Calculated properties

formula; system; functional; remark; log10[k(250 °C)/s⁻¹] for the adsorbed precursor state reacting
amorphous SiO2 surface with an OH density of 4.1 nm⁻²; "reaction O-H* + AlMe2(OiPr) → O-AlMe(OiPr)* + CH4 (AlMe2(OiPr) = isopropoxodimethylaluminium) at a full inhibitor layer of acetic acid (bound by AcOH + OH* → C2H3O2* + H2O; 3.4 per nm²), supercell area 1.45 nm², p_gas = 10 Pa"; transition-state theory on ωB97M-V//r2SCAN+rVV10; "not checked against measurements; an unconfirmed saddle; one patch of a glass that a learned potential made; the slab has a lower form; with estimated vibrations"; 1.6
amorphous Al2O3 surface with an OH density of 7.2 nm⁻²; "reaction [C2H3O2]* + Ru(EtCp)2 → EtCp* + [C2H3O2]Ru(EtCp)* (Ru(EtCp)2 = bis(ethylcyclopentadienyl)ruthenium) at a full inhibitor layer of acetic acid (bound by AcOH + OH* → C2H3O2* + H2O; 5.4 per nm²), less one molecule per cell,, supercell area 1.11 nm², p_gas = 10 Pa"; transition-state theory on rev-vdW-DF2//r2SCAN+rVV10; "not checked against measurements; from a constrained structure, not a true saddle; one patch of a glass that a learned potential made; the reference layer relaxed to a lower form; the slab has a lower form; with estimated vibrations"; -29.4
amorphous HfO2 surface with an OH density of 6.7 nm⁻²; "reaction [C5H7O2]* + Ru(EtCp)2 → EtCp* + [C5H7O2]Ru(EtCp)* (Ru(EtCp)2 = bis(ethylcyclopentadienyl)ruthenium) at a full inhibitor layer of acetylacetone (enol) (bound by Hacac + OH* → C5H7O2* + H2O; 3.3 per nm²), supercell area 1.19 nm², p_gas = 10 Pa"; transition-state theory on rev-vdW-DF2//r2SCAN+rVV10; "not checked against measurements; crowded by its periodic images; from a constrained structure, not a true saddle; one patch of a glass that a learned potential made; with estimated vibrations"; -30.8
clean (0001) facet of Ru; "reaction Ru(chd)(CO)3 → C9H7O3Ru* + H* (by C-H scission; Ru(chd)(CO)3 = tricarbonyl(1,3-cyclohexadiene)ruthenium) at a full inhibitor layer of butylphosphonic acid (bound by BuPO3H2 → PC4H10O3* + ½ H2; 5.7 per nm²), supercell area 1.57 nm², p_gas = 10 Pa"; transition-state theory on rev-vdW-DF2//r2SCAN+rVV10; "not checked against measurements; a surface atom is drawn up, over an unknown barrier; from a constrained structure, not a true saddle; the reference layer relaxed to a lower form; with estimated vibrations"; -54.0
amorphous Si3N4 with 4.3 NH2 and 4.3 NH per nm²; "reaction N-H* + Hf(MeCp)2Me(OMe) → N-Hf(MeCp)2(OMe)* + CH4 (Hf(MeCp)2Me(OMe) = methoxo(methyl)bis(methylcyclopentadienyl)hafnium) at a full inhibitor layer of acetylacetone (enol) (bound by Hacac + NH2* → C5H7O2* + NH3; 3.4 per nm²), 1.16 nm² cell, gas at 10 Pa"; transition-state theory on rev-vdW-DF2//r2SCAN+rVV10; "not checked against measurements; from a constrained structure, not a true saddle; its edge-sharing tetrahedra may be unusually reactive; one patch of a glass that a learned potential made; the slab has a lower form; with estimated vibrations"; -65.0
TiN(100) (clean surface); "reaction HBpin → C6H12BO2* + H* (by C-H scission, on the surface's metal atoms; HBpin = pinacolborane), supercell area 1.16 nm², p_gas = 10 Pa"; transition-state theory on rev-vdW-DF2//r2SCAN+rVV10; "this method missed its lab check on sticking probabilities; with estimated vibrations"; -6.5
bare W(110); "reaction Mo(NMe2)4 → Mo(NMe2)3* + NMe2* (Mo(NMe2)4 = tetrakis(dimethylamido)molybdenum) at a full inhibitor layer of acetylacetone (enol) (bound by Hacac → C5H7O2* + ½ H2; 2.7 per nm²), less one molecule per cell,, 1.48 nm² cell, gas at 10 Pa"; transition-state theory on optB88-vdW//r2SCAN+rVV10; "not checked against measurements; from a constrained structure, not a true saddle; its electronic state is in doubt; the top may be a constrained point on the way into the layer; with estimated vibrations"; -7.9